{"formula": "trigonal ordered AlP0.5As0.5", "sg": "P3m1, trigonal", "xc": "GLLB-SC", "remark": "doubtful: the result may have an error that comes from the set-up or the analysis", "electron band mass [m₀]": 0.40}
{"formula": "cubic Tl2TeCl6", "sg": "Fm-3m, cubic", "xc": "PW91", "theoretical minimum direct band gap [eV]": 2.433}
{"formula": "Ge2BiSb3Se8", "sg": "Pm", "xc": "DFT-PBEsol", "mass density [g/cm^3]": 6.092, "mean NN distance [angstrom]": 2.627, "unit-cell parameter a [angstrom]": 6.286, "unit cell dimension b [angstrom]": 3.731, "unit cell dimension c [angstrom]": 15.71, "lattice angle β of the conventional cell [degrees]": 92.06}
{"formula": "Zn3SeTe2", "sg": "C222", "xc": "PET-OMat-S (machine-learned potential)", "bulk modulus K [GPa]": 52}
{"formula": "rhombohedral ZrHf2N4", "sg": "R3m, rhombohedral", "xc": "DFT-r2SCAN", "remark": "doubtful: it includes the strain energy of another functional's geometry", "formation energy [eV per atom]": -1.8}
{"formula": "tetragonal Ba2MnFeO6", "sg": "P4/mmm, tetragonal", "xc": "SevenNet-0 (machine-learned potential)", "lowest ω_opt(Γ) (< 0 if imaginary) [cm⁻¹]": -123.3}
{"formula": "triclinic Pb11Si", "sg": "P1, triclinic", "xc": "DFT-PBE", "remark": "doubtful", "density of states within about 0.4 eV of the Fermi energy [states/eV per atom]": 0.439}
{"formula": "rhombohedral Fe2Co2Pd", "sg": "R3m, rhombohedral", "xc": "DFT-r2SCAN", "remark": "doubtful: two programs disagree under PBEsol", "density of states within about 0.2 eV of the Fermi energy [states/eV per atom]": 0.830, "spin polarisation of the electronic states near the Fermi level [%]": -68.01}